Simulation summary

Within r²SCAN+U, tetragonal VTl2F4 (I4/mmm, #139) is found to have an absolute value of the spin moment μ_S at the V site (SOC included) of 2.24 Bohr magnetons. Ba3(BO3)(PO4) (P63mc) was studied in GW (G₀W₀@r²SCAN), where its theoretical band gap equals 5.8 eV. Within HSE06, MgMnB2O5 (P-1) is found to have a theoretical band gap of 5.1 eV. Within r²SCAN, tetragonal In5PtRh4 (P4/mmm, #123) is found to have a reflectance at 450 nm of 42 %, a reflectance at 550 nm of 46 %, a reflectance at 633 nm of 49 % and a reflectance at 650 nm of 50 %. Within r²SCAN shifted to the HSE06 gap, BiAl(PO4)2 (C2/m) is found to have a direct absorption edge (α = 1 μm⁻¹) of 5.55 eV, a theoretical onset energy in excess of the band gap E_g of 0.38 eV, a direct absorption edge (α = 10 μm⁻¹) of 5.71 eV, an absorption coefficient at 589 nm from direct transitions of 0.00 per μm and a theoretical maximum power conversion efficiency of a 0.5 μm thick solar cell from direct absorption of 0.0 %. Within r²SCAN, tetragonal RuMg2La4Sr2O12 (P4/nmm, #129) is found to have a magnetization of 0.082 T and a spin polarization P at the Fermi energy of -98 %. Within r²SCAN+SOC, monoclinic GaAgGe2O6 (C2/c, #15) is found to have a valence-band spin splitting Δ_v of 0.00 meV, a spin-splitting coefficient α_VB of 0.00 eV Å, a conduction-band spin splitting of 0.00 meV and a k-linear conduction-band spin-splitting coefficient of 0.00 eV Å. Within r²SCAN, tetragonal Ag2CaBa (P4/mmm, #123) is found to have a C11 of 43.4 GPa, a C12 of 24.6 GPa, a C13 of 21.3 GPa, a C33 of 58.2 GPa, a C44 of 12.3 GPa and a C66 of 21.7 GPa. Within r²SCAN, tetragonal CuNi5Mg2B2 (P4/mbm, #127) is found to have a G-modulus of 70.7 GPa, a Young's modulus E of 186 GPa, a Poisson's ratio σ of 0.31, a density of 6.66 g/cc, a B of 166 GPa and a universal anisotropy index (5G_V/G_R + K_V/K_R − 6) of 1.4. tetragonal Bi2LaO4Se (P4/mmm, #123) was studied in r²SCAN, where its NN Bi–O separation equals 2.25 Å, its NN La–O separation equals 2.49 Å and its NN Bi–Se separation equals 3.51 Å. monoclinic Au2Ag5Te4 (C2/m, #12) was studied in r²SCAN+rVV10, where its mean Bader charge on silver atoms equals 0.20 e, its mean Bader charge on gold atoms equals -0.30 e and its mean Bader charge on tellurium atoms equals -0.10 e. monoclinic MnLaF5 (C2/c, #15) was studied in HSE06, where its theoretical minimum direct energy gap equals 5.53 eV.